Computed values

| Compound | Space group | Case | Theory | Remark | Result |
|---|---|---|---|---|---|
| ScAlO₃ (scandium orthoaluminate) | R32, no. 155 | biaxial ε_∥ = +1.5%, (112̄0) plane | MACE-MPA-0+D3(BJ) (machine-learned potential) | - | energy relative to the unstrained cell 4.817 meV/atom; mean in-plane stress, positive in tension 4.981 GPa |
| Mg3CdZn2O6 | Cm | +2% biaxial strain in the (001) plane, other dimensions held | PBEsol | - | energy relative to the unstrained cell 7.742 meV/atom; mean in-plane stress, positive in tension 4.819 GPa |
| LiAg₂Al | P4/mmm, no. 123 | biaxial ε_∥ = +1%, (001) plane | MACE-MPA-0 (machine-learned potential) | - | energy relative to the unstrained cell 0.638 meV/atom; mean in-plane stress, positive in tension 0.645 GPa |
| CdInAlO₄ | Imma, no. 74 | biaxial ε_∥ = -1.2%, (001) plane | PBE | - | energy relative to the unstrained cell 1.926 meV/atom; mean in-plane stress, positive in tension -1.921 GPa |
| ilmenite-type magnesium metasilicate | - | biaxial ε_∥ = -2%, (0001) plane | PET-OMat-S (machine-learned potential) | - | energy relative to the unstrained cell 12.31 meV/atom; mean in-plane stress, positive in tension -11.19 GPa |
| trigonal Te | P3221 | +1.6% biaxial strain in the (0001) plane, other dimensions held | r2SCAN+D3(BJ) | - | energy relative to the unstrained cell 1.845 meV/atom; mean in-plane stress, positive in tension 0.542 GPa |
| ordered Cd₀.₅Hg₀.₅S₀.₈₇₅Se₀.₁₂₅ | Pm, no. 6 | biaxial ε_∥ = +0.5%, (001) plane | Stillinger-Weber (force field) | - | energy relative to the unstrained cell 0.454 meV/atom; mean in-plane stress, positive in tension 0.562 GPa |
| ordered Sn₀.₇₅Ge₀.₂₅O₂ | P2, no. 3 | [010] axis strained by +2%, remaining dimensions unchanged | PBEsol | - | energy relative to the unstrained cell 3.522 meV/atom; uniaxial stress, positive in tension 5.454 GPa |
| W₄Mo₃ | Fmmm, no. 69 | biaxial ε_∥ = +1%, (001) plane | PET-OMat-S (machine-learned potential) | - | energy relative to the unstrained cell 4.674 meV/atom; mean in-plane stress, positive in tension 4.548 GPa |
| Ni₂AuAlSb₂ | R3m, no. 160 | biaxial ε_∥ = -1.2%, (0001) plane | MACE-MPA-0 (machine-learned potential) | - | energy relative to the unstrained cell 2.024 meV/atom; mean in-plane stress, positive in tension -1.495 GPa |
| Cs6OCl4 | R-3c | +2% uniaxial strain along [0001], other dimensions held | r2SCAN | - | energy relative to the unstrained cell 1.250 meV/atom; uniaxial stress, positive in tension 0.505 GPa |
| MnB₂ (manganese diboride) | P6/mmm, no. 191 | strained +6.75% in shear between [112̄0] and [0001] | MACE-MPA-0 (machine-learned potential) | not the ground state | energy relative to the unstrained cell 19.47 meV/atom; shear stress 12.86 GPa |
| ordered In₀.₂₅Ga₀.₇₅P₀.₇₅Sb₀.₂₅ | Pmm2, no. 25 | -1.2% uniaxial deformation along [100] | GFN1-xTB (tight binding) | - | energy relative to the unstrained cell 1.030 meV/atom; uniaxial stress, positive in tension -1.112 GPa |
| YAgO₂ | P6₃/mmc, no. 194 | biaxial ε_∥ = +1.2%, (0001) plane | PET-OMAD-S+D3(BJ) (machine-learned potential) | - | energy relative to the unstrained cell 2.776 meV/atom; mean in-plane stress, positive in tension 2.284 GPa |
| ordered Sr₀.₅Ca₀.₅Al₂Si₂ | P2/m, no. 10 | biaxial ε_∥ = -3%, (001) plane | MACE-MPA-0 (machine-learned potential) | - | energy relative to the unstrained cell 14.83 meV/atom; mean in-plane stress, positive in tension -3.804 GPa |
| CuAu-ordered copper indium disulfide | P4̄m2, no. 115 | +1% uniaxial deformation along [100] | PET-OMAD-S (machine-learned potential) | - | energy relative to the unstrained cell 0.481 meV/atom; uniaxial stress, positive in tension 0.744 GPa |
| FeNi2ZnAl2 | Pm | +2% uniaxial strain along [001] | PET-OMat-S (machine-learned potential) | - | energy relative to the unstrained cell 2.101 meV/atom; uniaxial stress, positive in tension 2.797 GPa |
| InGa3TeSe3 | P3m1 | +0.75% biaxial strain in the (0001) plane | PBE+D3(BJ) | - | energy relative to the unstrained cell 0.783 meV/atom; mean in-plane stress, positive in tension 0.676 GPa |
| MgSnAs₂ | R3m, no. 160 | +0.75% uniaxial deformation along [112̄0] | PBE | - | energy relative to the unstrained cell 0.231 meV/atom; uniaxial stress, positive in tension 0.379 GPa |
| W₂MoGeSi₅ | Cm, no. 8 | biaxial ε_∥ = +1%, (001) plane | PET-OMAD-S (machine-learned potential) | - | energy relative to the unstrained cell 4.296 meV/atom; mean in-plane stress, positive in tension 4.921 GPa |
| LaScO₃ (lanthanum scandium oxide) | P6₃/mmc, no. 194 | +1% uniaxial deformation along [0001] | MACE-MPA-0 (machine-learned potential) | - | energy relative to the unstrained cell 0.666 meV/atom; uniaxial stress, positive in tension 1.396 GPa |
| SnHgSeTe | - | two-dimensional crystal, biaxial in-plane strain ε = +2.25% | PET-OMat-S (machine-learned potential) | - | energy relative to the unstrained cell 5.296 meV/atom; mean in-plane stress, positive in tension 0.858 N/m |
| Rb₄Ca₃CdCl₁₂ | Im3̄m, no. 229 | +0.75% uniaxial deformation along [001] | PET-MAD-S 1.6 (machine-learned potential) | - | energy relative to the unstrained cell 0.300 meV/atom; uniaxial stress, positive in tension 0.410 GPa |
| CsCl-type caesium auride | Pm3̄m, no. 221 | +1% uniaxial deformation along [110] | PET-OMAD-S (machine-learned potential) | - | energy relative to the unstrained cell 0.225 meV/atom; uniaxial stress, positive in tension 0.209 GPa |
| TaW₂MoN₄ | P3̄m1, no. 164 | -2.4% biaxial strain parallel to (0001), zero out-of-plane strain | MACE-MPA-0 (machine-learned potential) | - | energy relative to the unstrained cell 41.55 meV/atom; mean in-plane stress, positive in tension -29.38 GPa |
| Hf2ZrS6 | R-3 | +1% biaxial strain in the (0001) plane | SevenNet-0+D3(BJ) (machine-learned potential) | - | energy relative to the unstrained cell 2.089 meV/atom; mean in-plane stress, positive in tension 1.538 GPa |
| NiAl7 | I4/mmm | +1.2% biaxial strain in the (001) plane | PET-OMAD-S (machine-learned potential) | - | energy relative to the unstrained cell 2.295 meV/atom; mean in-plane stress, positive in tension 2.009 GPa |
| Pb3Ge3WO12 | R3 | -1% biaxial strain in the (0001) plane | PET-OMat-S (machine-learned potential) | - | energy relative to the unstrained cell 0.561 meV/atom; mean in-plane stress, positive in tension -0.480 GPa |
| ordered Sn₀.₂₅Si₀.₇₅ | P4̄m2, no. 115 | [110] axis strained by +2.25%, remaining dimensions unchanged | PBE | - | energy relative to the unstrained cell 4.294 meV/atom; uniaxial stress, positive in tension 2.561 GPa |
| Pb₂ZrNbO₆ | P4/mmm, no. 123 | -1.5% uniaxial deformation along [001] | MACE-MPA-0 (machine-learned potential) | - | energy relative to the unstrained cell 2.269 meV/atom; uniaxial stress, positive in tension -3.456 GPa |
| Ag2Al2SeS3 | C2 | +3% biaxial strain in the (001) plane, other dimensions held | LDA | doubtful: it includes the strain energy of another functional's geometry | energy relative to the unstrained cell 25.80 meV/atom |
| γ-TaNO | - | strained +1.5% in shear between [001] and [010] | PBE | - | energy relative to the unstrained cell 0.583 meV/atom; shear stress 0.899 GPa |